## sinoite (Si2ON2), point defect P(i)
r²SCAN results
remark: the spin is unsure; a lower state may be missing
local magnetic moment on the P atom in charge state +2, within its PAW sphere: 0.39 μ_B
local magnetic moment on the P atom in charge state 0, within its PAW sphere: 0.21 μ_B

## wurtzite BeO in P6_3mc, No. 186, point defect P(i)
r²SCAN results
remark: the spin is unsure; a lower state may be missing; this charge state isn't settled
local magnetic moment on the P atom in charge state 0, within its PAW sphere: 0.38 μ_B